Computed values

1. Zr2PtNiSn2 (R3m), +3% uniaxial strain along [1-100]: PBE volume per atom 21.0 A^3/atom
2. cadmium metastannate (CdSnO3) (C2/m), biaxially strained by +1% in the (010) plane: SevenNet-l3i5 (machine-learned potential) volume per atom 14.7 A^3/atom
3. La2MgIn9 intermetallic (P-3m1), biaxially strained by +1.5% in the (0001) plane: PBE volume per atom 27.6 A^3/atom
4. gold aluminum hafnium oxide (AuAlHf2O6) (Pmm2), external pressure of 5 GPa: PBEsol volume per atom 12.5 A^3/atom